Simulation summary

At the r²SCAN level, BaMgGe [Pnma, orthorhombic] shows a calculated lowest direct bandgap of 0.272 eV.
At the MACE-MPA-0 (machine-learned potential) level, HfIrCuAl [F-43m, cubic] shows a Voigt–Reuss–Hill shear modulus of 19.96 GPa, an isotropic Young's modulus in the Voigt–Reuss–Hill (VRH) scheme of 57.72 GPa, an elastic stiffness coefficient c11 of 179.2 GPa, an elastic stiffness coefficient c12 of 176.0 GPa, an elastic stiffness coefficient c44 of 58.89 GPa and a Poisson's ratio ν_H in the Hill approximation of 0.446.